Computed values

Task: estimate the optB88-vdW//rev-vdW-DF2 result for cyclo[C(CO)CHCHCHCH]* fragmentation to cyclo[CCHCHCHCH]* + CO* on the (211) surface of rhodium (remark: the same calculation in rev-vdW-DF2 missed its lab check).
Answer: barrier height from the adsorbed reactant to the transition state 0.70 eV and transition-state energy relative to the gas-phase reactant -2.90 eV

Task: estimate the r2SCAN-D4//ωB97X-D3(BJ) result for the reactant complex of the gas-phase abstraction Al(N(CH3)2)3 + OH → Al(CH3NCH2)(N(CH3)2)2 + H2O (doublet) (remark: not checked against measurements).
Answer: ΔH(298 K) relative to separated reactants -320.9 kJ/mol

Q: What does rev-vdW-DF2//r2SCAN+rVV10 give for the reaction HfCp2Cl2 → Hf(C5H5)2Cl* + Cl* (HfCp2Cl2 = dichlorobis(cyclopentadienyl)hafnium) on bare TiN(100) (1.16 nm² cell) (remark: r2SCAN+rVV10 missed its lab check on barriers)?
A: The activation energy from the adsorbed state is 0.56 eV and the energy of the transition state with respect to the separated reactants is -0.47 eV.

Task: estimate the HSE06//r2SCAN+rVV10 result for the removal of one surface atom as H2O(g) on HF/fluorinated α-Al<sub>2</sub>O<sub>3</sub>(0001), θ(HF) = 4.4 nm⁻², bridging F before adsorption 15.3 nm⁻² (1.37 nm² cell) (remark: not checked against measurements; a rebuilt layer, which a real surface needn't reach; an upper bound).
Answer: E<sub>removal</sub> (easiest site found, any ligands from the surface) 1.05 eV

Task: estimate the PBE0-D3(BJ) result for gaseous Si(CF3)(OMe)3.
Answer: Si-C bond length (central atom to ligand) 1.930 Å, Si-O bond length (central atom to ligand) 1.612 Å, IAO atomic charge at the Si center 1.68 e and Q<sub>Bader</sub> of the central Si 3.19 e

Task: estimate the r2SCAN + Boltzmann transport with a constant mean free path result for HfAu3 (Pmmn) (r2SCAN structure, axes a < c < b) (remark: not checked against measurements).
Answer: transverse Lorentz-force magnetoresistance Δρ/ρ (mean over three axes, B × MFP = 100 T nm) 1.8 %, transverse Lorentz-force magnetoresistance Δρ/ρ (mean over three axes, B × MFP = 1000 T nm) 38 %, orbital Δρ/ρ (B ∥ I, three-axis average, Bℓ = 100 T nm) 0.87 % and orbital Δρ/ρ (B ∥ I, three-axis average, Bℓ = 1000 T nm) 14 %

Task: estimate the PBEsol result for Re at the Mo(110)/α-Al<sub>2</sub>O<sub>3</sub>(0001) coincidence interface with Al-terminated α-Al<sub>2</sub>O<sub>3</sub> (one solute atom per 0.77 nm², matched at 11:4 surface cells, rotated by 7.1°, Al2O3 strained by 2.4% and -3.9%) (remark: not checked against measurements; an idealized interface, with no sites tried inside the Al2O3; the cell's two interfaces act on each other across the thin layer).
Answer: segregation energy at the most stable site, relative to a substitutional site in bulk Mo (negative = favorable segregation) -0.35 eV

Q: What does rev-vdW-DF2 give for the reaction MoO(OH)Cl2* → Mo(OH)Cl2* + O* on Mo/N-terminated β-Mo2N(001) (remark: this method puts whole depositions too far uphill)?
A: The reaction energy with each species adsorbed separately is 1.05 eV.

Q: What does transition-state theory on optB88-vdW//r2SCAN+rVV10 give for the reaction Hf(NMe2)4 → Hf(NMe2)3* + NMe2* (Hf(NMe2)4 = tetrakis(dimethylamido)hafnium) at a full inhibitor layer of ethanol (bound by EtOH → C2H5O* + ½ H2; 4.7 per nm²), less one molecule per cell, on bare (111) face of copper (1.48 nm² cell, gas at 10 Pa) (remark: not checked against measurements; an unconfirmed saddle; the inhibitors move aside, over an unknown barrier; with estimated vibrations)?
A: The log10 of the rate constant from the adsorbed state in s⁻¹ at 250 °C is 3.9.

Task: estimate the rev-vdW-DF2 result for a 3-atom tantalum cluster supported on the bare (10-10) surface of wurtzite ZnO (lowest form found, including any reaction with the surface) (remark: the same calculation in r2SCAN+rVV10 missed its lab check; may include a change of the surface itself; it reacts with the surface, and a lower structure may well be missing).
Answer: energy per atom to break the cluster up completely into isolated adatoms on the surface 0.79 eV, E<sub>f</sub>/atom, referenced to the bulk metal -0.68 eV and energy released per atom on forming the adsorbed cluster from free gas-phase atoms (positive if exothermic) 8.94 eV

Task: estimate the PBEsol result for Si occupying one Mo lattice site in an a-SiO<sub>2</sub> stack with Mo(110) top and bottom electrodes and excess O at an areal density of 1.8 nm⁻² (in the electrode's outer plane at interface 1, at a site bonded to 6 Mo + 2 O, 8.9×10¹³ per cm²) (remark: one site in one model; includes another atom's leaving its site; includes a wider rearrangement of the stack; only its sign was checked against measurements).
Answer: change in n-type Schottky barrier height, ΔSBH_n (positive with rising EWF) -0.03 eV

Task: estimate the PBE0-D3(BJ)//ωB97X-D3(BJ) result for the gas-phase ion-pair formation e⁻ + InF(OH)2 → In(OH)2⁺ + F⁻ + e⁻ (remark: not checked against measurements).
Answer: E<sub>th</sub> (thermochemical, 0 K) 8.91 eV